First-principles data

With GGA-PBEsol, we obtain for OSc4 (space group Cmce) an atomic volume of 18.7 A^3/atom. Calculations on In2SbSe (space group P4/mmm) with GGA-PBEsol yield a 300 K nanowire resistivity for a square cross section 8 nm on a side of 29.1 micro-ohm cm. Calculations on BiSe2 (space group C2/m) with HSE06+D3 yield a calculated lowest direct bandgap of 1.25 eV, a theoretical density of 7.91 g/cc and an energy above the convex hull of competing phases of -1 meV/atom. With Boltzmann equation in r2SCAN+rVV10, we obtain for AsInTeZn (space group R3m) a ratio of coherence conductivity κc to total lattice thermal conductivity κL at 300 K (BTE with the r2SCAN functional) of 0.55 %, an anisotropy factor κ_lat(max)/κ_lat(min) at T = 300 K from the BTE with the r2SCAN meta-GGA of 1.25, a minimum principal component of κph(300 K) from the BTE at the r²SCAN level of 10.55 W/m·K, an average phonon broadening relative to mode frequency at 300 K from the BTE with the r2SCAN functional of 1.58 % and a κl,avg (300 K, phonon BTE, r2SCAN) of 12.34 W/m·K. With r2SCAN meta-GGA, we obtain for AsGe3Rh4 (space group Pm) an incompressibility of 178 GPa. With r2SCAN meta-GGA, we obtain for AuCoO2 (space group P6_3/mmc) a magnetization M of 0.00 μB/atom. Calculations on La3O6Y (space group Ia-3) with r2SCAN meta-GGA yield a phonon thermal conductivity κph in the direction where it is highest, from the Boltzmann equation with r2SCAN at 300 K of 6.42 W/m·K. With AMSET without the carriers' screening of phonons (r2SCAN's bands fitted to HSE06's, with spin-orbit coupling), we obtain for Ba2SiTe4 (space group P2_1/m) a μh (AMSET, 600 K) of 7 cm2/V·s, a peak thermoelectric power factor (PF) for holes calculated with AMSET at 600 K of 2.4 μW/(cm K²), an AMSET-predicted Seebeck coefficient α at nh = 10¹⁹ cm⁻³ and T = 600 K of 342 μV K⁻¹, a maximum p-type thermoelectric figure of merit at 600 K (assumed κL) of 0.13, an AMSET hole mobility along the second-best axis at 600 K of 3 cm2/V·s and a hole POP scattering rate at 600 K (undoped crystal) of 448.7 per ps.